{"compound": "Yb2C3", "space_group": "I-43d", "method": "r²SCAN", "ytterbium 5d density of states at the Fermi energy per eV per ytterbium atom": 0.41, "ytterbium 4f density of states at the Fermi energy per eV per ytterbium atom": 0.54, "carbon 2p density of states at the Fermi energy per eV per carbon atom": 0.20}
{"compound": "GaIrTi4", "space_group": "C2/m", "method": "r²SCAN", "formation enthalpy [eV atom⁻¹]": -0.56}
{"compound": "Ni2Rh2Ti3", "space_group": "C2/m", "method": "r²SCAN", "interband part of Im ε(ω) at a photon energy of 3 eV": 26, "interband part of Im ε(ω) at a photon energy of 5 eV": 11}
{"compound": "CoPd7", "space_group": "Fm-3m", "method": "r²SCAN", "C11 [GPa]": 236, "C12 [GPa]": 154, "C44 [GPa]": 88.7}